Simulation summary

When the reaction O-H* + MoO2Cl2 → O-MoO2Cl* + HCl at a full inhibitor layer of benzotriazole (bound by benzotriazole + OH* → C6H4N3* + H2O; 2.1 per nm²), less one molecule per cell, on OH-terminated amorphous SiO2 (4.1 OH nm⁻²) (1.45 nm² supercell) is calculated with rev-vdW-DF2//r2SCAN+rVV10 (remark: not checked against measurements; one patch of a glass that a learned potential made; the reference layer relaxed to a lower form; the slab has a lower form), the apparent barrier (transition state vs. separated reactants) is 0.32 eV, the activation barrier relative to the adsorbed state is 0.92 eV, the reaction energy from the separated reactants to the adsorbed products is 0.01 eV and the ΔE, separated reactants → separated products is 0.31 eV.